According to SCAN, Co7Al (Fm-3m) has a magnetization M of 1.38 Bohr magnetons per atom.
According to r²SCAN, L12 Mn3Ge (Pm-3m) (+1.6% biaxial strain in the (111) plane) has a magnetization M of 2.38 Bohr magnetons per atom. Experiment gives unstrained Mn3Ge (D0_22, I4/mmm) a saturation moment per atom of 0.23 μB (298 K, composition Mn3.4Ge).
According to r²SCAN, tetragonal Cr₅Te₄ (I4/m, no. 87) (in the unit cell of Ti₅Te₄) (remark: doubtful) has a magnetization M of 1.14 Bohr magnetons per atom.
At the r²SCAN level, cubic LaCo₂ (Fd-3m, no. 227) (↑↓↑↓ spin stacking of (001) planes) (remark: doubtful) shows a magnetization M of 0.00 Bohr magnetons per atom.
According to HSE06, DyMnSb2 (P4/nmm) has a magnetization M of 1.36 Bohr magnetons per atom.
According to LDA, orthorhombic RuFeZn₄ (Pmmm, no. 47) has a magnetization M of 0.30 Bohr magnetons per atom.
At the r²SCAN level, stannite Ag₂CoSnS₄ shows a magnetization M of 0.38 Bohr magnetons per atom.
At the LDA level, tetragonal NbCoSe₂ (P-4m2, no. 115) (+3.6% (001) biaxial strain) shows a magnetization M of 0.07 Bohr magnetons per atom.
At the PBEsol level, FeBSi (C2/m) shows a magnetization M of 0.18 Bohr magnetons per atom.
According to r²SCAN, orthorhombic Co₃Pt₂PdNi₂ (Pmmm, no. 47) (uniaxial strain ε = -1.2% along [001]) has a magnetization M of 1.10 Bohr magnetons per atom.
According to rMS-RPBEl, tetragonal CuSO₄ (I-4, no. 82) (in the unit cell of AgSO₄) (remark: doubtful: it relaxed to a cell whose proportions differ from the given one's by over 8%) has a magnetization M of 0.17 Bohr magnetons per atom.
At the mBJ level, β-oxygen (O) shows a magnetization M of 1.00 Bohr magnetons per atom.
According to r²SCAN, orthorhombic FeGeO₃ (Cmcm, no. 63) has a magnetization M of 0.80 Bohr magnetons per atom.
According to HSE06, monoclinic VHf₂SeS₅ (Cm, no. 8) (at 2 GPa) has a magnetization M of 0.11 Bohr magnetons per atom.
At the r²SCAN level, rhombohedral Zr₃MoSe₆ (R-3, no. 148) shows a magnetization M of 0.17 Bohr magnetons per atom.
At the PBEsol level, tetragonal Fe₂PdNi₉ (P4/mmm, no. 123) shows a magnetization M of 0.94 Bohr magnetons per atom.